PBE0-D3(BJ)//ωB97X-D3(BJ) predicts that the gas-phase ligand exchange Mo(CH2CHCH2)Cp(CO)2 + BH3 → MoHCp(CO)2 + BH2CH2CHCH2 (remark: not checked against measurements) has a ΔH_TS (298 K, singlet, step 1 of 2, vs. separated reactants) of 32.6 kJ/mol.
CCSD(T)//ωB97X-D3(BJ) predicts that the gas-phase reaction of Ni(CO)3 with H2 giving the oxidative-addition product NiH2(CO)3 (remark: the same calculation in ωB97M-V missed its lab check on activation energies; a large T1 diagnostic; its basis overbinds saddles with such heavy atoms, so the barrier is probably too low) has a ΔH_TS (298 K, singlet, step 2 of 2, vs. separated reactants) of 134.7 kJ/mol.
PBE0-D3(BJ)//ωB97X-D3(BJ) gives the vapor-phase conversion of TiCl4 and Al(CH3)3 into Ti(CH3)Cl3 and Al(CH3)2Cl by exchange of ligands (remark: not checked against measurements) a ΔH_TS (298 K, singlet, step 2 of 2, vs. separated reactants) of -19.8 kJ/mol.
PBE0-D3(BJ)//ωB97X-D3(BJ) predicts that Ir(CH2CHCH2)(CO)3 + Si2H6 → Ir(SiH3)(CO)3 + SiH3CH2CHCH2 (silylation, gas phase) (remark: not checked against measurements; DFT didn't confirm the whole path; part of the path wasn't followed, so the barrier may be higher) has a ΔH_TS (298 K, singlet, step 2 of 2, vs. separated reactants) of 65.8 kJ/mol.
ωB97M-V//ωB97X-D3(BJ) gives the gas-phase reaction of Ir(acac)(CO)2 with BCl3 to give IrCl(CO)2 and BCl2OC(CH3)(CHC(CH3)(O)) by ligand exchange (acac: acetylacetonate) (remark: not checked against measurements) a ΔH_TS (298 K, singlet, step 1 of 2, vs. separated reactants) of -12.1 kJ/mol.
PBE0-D3(BJ)//ωB97X-D3(BJ) gives the gas-phase reaction HN(CH3)2 + Si(OH)3(Si(OH)3) → SiH(OH)3 + Si(OH)3(N(CH3)2) (second reactant: a molecular model of an oxygen vacancy, which is an Si-Si bond; surface modeled: silica) (remark: not checked against measurements) a ΔH_TS (298 K, singlet, step 2 of 2, vs. separated reactants) of 11.9 kJ/mol.
PBE0-D3(BJ)//ωB97X-D3(BJ) predicts that WOF4 + BH3 → WH(BH2O)F4 (addition, gas phase) (remark: not checked against measurements) has a ΔH_TS (298 K, singlet, step 2 of 2, vs. separated reactants) of -8.0 kJ/mol.
PBE0-D3(BJ)//ωB97X-D3(BJ) gives the vapor-phase conversion of NbF5 and Al(CH3)3 into Nb(CH3)F4 and Al(CH3)2F by exchange of ligands (remark: not checked against measurements) a ΔH_TS (298 K, singlet, step 2 of 2, vs. separated reactants) of -72.3 kJ/mol.
r2SCAN-D4//ωB97X-D3(BJ) predicts that the vapor-phase conversion of SiF4 and AlH(CH3)2 into SiHF3 and Al(CH3)2F by exchange of ligands (remark: not checked against measurements) has a ΔH_TS (298 K, singlet, step 1 of 2, vs. separated reactants) of -21.0 kJ/mol.
r2SCAN-D4//ωB97X-D3(BJ) predicts that the gas-phase ligand exchange Mo(CH2CHCH2)Cp(CO)2 + Zn(C2H5)2 → Mo(C2H5)Cp(CO)2 + Zn(CH2CHCH2)(C2H5) (remark: not checked against measurements) has a ΔH_TS (298 K, singlet, step 1 of 2, vs. separated reactants) of 108.6 kJ/mol.
PBE0-D3(BJ)//ωB97X-D3(BJ) gives the gas-phase oxidative addition Ir(acac)(CO) + CH4 → IrH(acac)(CH3)(CO) (acac: acetylacetonate) (remark: the same calculation in ωB97M-V missed its lab check on activation energies) a ΔH_TS (298 K, singlet, step 2 of 2, vs. separated reactants) of -91.7 kJ/mol.
r2SCAN-D4//ωB97X-D3(BJ) gives the gas-phase reaction MoO2Br2 + Si(OCH3)(OSiH3)3 → MoO(OSi(OSiH3)3)(CH3O)Br2 (second reactant: a molecular model of a methoxy group; surface modeled: silica) (remark: not checked against measurements; part of the path wasn't followed, so the barrier may be higher) a ΔH‡ (298 K, singlet, vs. separated reactants) of 28.8 kJ/mol.
PBE0-D3(BJ)//ωB97X-D3(BJ) gives the gas-phase protolysis Pt(MeCp)(CH3)3 + HCl → Pt(MeCp)(CH3)2Cl + CH4 (remark: the same calculation in ωB97M-V missed its lab check on activation energies) a ΔH_TS (298 K, singlet, step 2 of 2, vs. separated reactants) of 104.2 kJ/mol.
PBE0-D3(BJ)//ωB97X-D3(BJ) gives the gas-phase oxidative addition Mo(CH2CHCH2)Cp(CO) + Si2H6 → Mo(CH2CHCH2)(SiH3)2Cp(CO) (remark: the same calculation in ωB97M-V missed its lab check on activation energies; part of the path wasn't followed, so the barrier may be higher) a ΔH_TS (298 K, singlet, step 2 of 2, vs. separated reactants) of -132.6 kJ/mol.
ωB97M-V//ωB97X-D3(BJ) predicts that the gas-phase reaction of RhCl(PF3) with SiH4 giving the oxidative-addition product RhH(SiH3)Cl(PF3) (remark: this method missed its lab check on activation energies) has a ΔH_TS (T = 298 K, triplet, step 2/2, rel. to separated reactants) of 62.1 kJ/mol.
ωB97M-V//ωB97X-D3(BJ) gives the vapor-phase conversion of TiBr4 and SiH2Cl2 into TiHBr3 and SiHBrCl2 by exchange of ligands (remark: not checked against measurements; part of the path wasn't followed, so the barrier may be higher) a ΔH‡ (298 K, singlet, vs. separated reactants) of 112.3 kJ/mol.
PW6B95-D3(BJ)//ωB97X-D3(BJ) predicts that the gas-phase oxygen transfer Ir(acac)(CO)2 + N2O → IrO(acac)(CO)2 + N2 (acac: acetylacetonate) (remark: the same calculation in ωB97M-V missed its lab check on activation energies) has a ΔH_TS (298 K, singlet, step 2 of 2, vs. separated reactants) of 180.6 kJ/mol.
r2SCAN-D4//ωB97X-D3(BJ) predicts that the gas-phase silylation Pt(CH3)2(cod) + SiH4 → Pt(SiH3)(CH3)(cod) + CH4 (cod: 1,5-cyclooctadiene) (remark: not checked against measurements) has a ΔH_TS (298 K, singlet, step 1 of 2, vs. separated reactants) of 56.7 kJ/mol.
r2SCAN-D4//ωB97X-D3(BJ) predicts that the bimolecular gas-phase abstraction step CH3 + CoCl2 → CH3Cl + CoCl (remark: the same calculation in ωB97M-V missed its lab check on activation energies; the saddle lies below the separated products; part of the path wasn't followed, so the barrier may be higher) has a transition-state enthalpy at 298 K (relative to the separated reactants, triplet path) of -16.4 kJ/mol.
PBE0-D3(BJ)//ωB97X-D3(BJ) gives the protolytic elimination of HF from IrF6 + N2H4 to form Ir(NH2NH)F5 in the gas phase (remark: the same calculation in ωB97M-V missed its lab check on activation energies; spin-contaminated; one step's saddle wasn't found in DFT; strong spin-orbit coupling is left out) a transition-state enthalpy at 298 K (relative to the separated reactants, doublet path, step 1 of 2) of -95.1 kJ/mol.
PW6B95-D3(BJ)//ωB97X-D3(BJ) predicts that the gas-phase ligand exchange Rh(cod)Cp + AlH3 → RhH(cod) + AlH2Cp (cod: 1,5-cyclooctadiene) (remark: not checked against measurements; one step's saddle wasn't found in DFT) has a ΔH_TS (298 K, singlet, step 1 of 2, vs. separated reactants) of -0.3 kJ/mol.
PBE0-D3(BJ)//ωB97X-D3(BJ) gives the vapor-phase conversion of SiBr4 and AlH3 into SiHBr3 and AlH2Br by exchange of ligands (remark: not checked against measurements) a ΔH_TS (298 K, singlet, step 1 of 2, vs. separated reactants) of -9.4 kJ/mol.
PW6B95-D3(BJ)//ωB97X-D3(BJ) (ωB97X-V for some structures) predicts that the gas-phase oxidative addition MoCp(CO)(NO) + H2 → MoH2Cp(CO)(NO) (remark: the same calculation in ωB97M-V missed its lab check on activation energies) has a transition-state enthalpy at 298 K (relative to the separated reactants, quintet path, step 1 of 2) of 183.2 kJ/mol.
PW6B95-D3(BJ)//ωB97X-D3(BJ) gives MoO2Cl2 + HCHO → Mo(HCOO)(OH)Cl2 (addition, gas phase) (remark: not checked against measurements) a ΔH_TS (298 K, singlet, step 2 of 2, vs. separated reactants) of 185.7 kJ/mol.
ωB97M-V//ωB97X-D3(BJ) predicts that the vapor-phase conversion of WOF4 and AlH3 into WH(O)F3 and AlH2F by exchange of ligands (remark: not checked against measurements) has a ΔH_TS (298 K, singlet, step 2 of 2, vs. separated reactants) of -101.5 kJ/mol.
r2SCAN-D4//ωB97X-D3(BJ) gives the bimolecular gas-phase abstraction step CH3 + RhCl3 → CH3Cl + RhCl2 (remark: the same calculation in ωB97M-V missed its lab check on activation energies; a ground state's spin is unsure) a transition-state enthalpy at 298 K (relative to the separated reactants, doublet path, step 1 of 2) of -74.5 kJ/mol.
PBE0-D3(BJ)//ωB97X-D3(BJ) gives the gas-phase reaction HfCpCl3 + Si(NH2)4 → Hf(NH2)Cl3 + Si(NH2)3(cyclo[CHCHCHCHCH]) (second reactant: a molecular model of an amino group; surface modeled: silicon nitride) (remark: not checked against measurements; another of the model's groups binds in the highest saddle, which may lie too low) a ΔH_TS (298 K, singlet, step 2 of 2, vs. separated reactants) of 70.3 kJ/mol.
ωB97M-V//ωB97X-D3(BJ) gives the gas-phase silylation IrCp(CO)2 + SiH4 → Ir(SiH3)(CO)2 + CpH (remark: not checked against measurements; a lower saddle may exist) a ΔH_TS (298 K, singlet, step 1 of 2, vs. separated reactants) of 115.3 kJ/mol.
ωB97M-V//ωB97X-D3(BJ) predicts that the gas-phase reaction Al(CH3)3 + Si(OH)3(Si(OH)3) → Al(Si(OH)3)(CH3)2 + Si(OH)3(CH3) (second reactant: a molecular model of an oxygen vacancy, which is an Si-Si bond; surface modeled: silica) (remark: not checked against measurements; another of the model's groups binds in the highest saddle, which may lie too low) has a ΔH_TS (298 K, singlet, step 2 of 2, vs. separated reactants) of 43.9 kJ/mol.
PBE0-D3(BJ)//ωB97X-D3(BJ) gives the bimolecular gas-phase O-transfer step from RhCl(CO)2 + N2O to RhOCl(CO)2 + N2 (remark: the same calculation in ωB97M-V missed its lab check on activation energies; part of the path wasn't followed, so the barrier may be higher) a transition-state enthalpy at 298 K (relative to the separated reactants, triplet path) of 184.9 kJ/mol.
r2SCAN-D4//ωB97X-D3(BJ) gives the gas-phase ligand exchange Ni(CH2CHCH2)Cp + AlH3 → NiH(CH2CHCH2) + AlH2Cp (remark: not checked against measurements) a ΔH_TS (298 K, singlet, step 1 of 2, vs. separated reactants) of -19.7 kJ/mol.
PBE0-D3(BJ)//ωB97X-D3(BJ) (ωB97X-V for some structures) predicts that the gas-phase protolysis Ni(acac)2 + N2H4 → Ni(NH2NH)(acac) + Hacac (Hacac: acetylacetone (enol), acac: acetylacetonate) (remark: the same calculation in ωB97M-V missed its lab check on activation energies; a ground state's spin is unsure; spin-contaminated) has a ΔH_TS (298 K, singlet, step 2 of 2, vs. separated reactants) of 36.0 kJ/mol.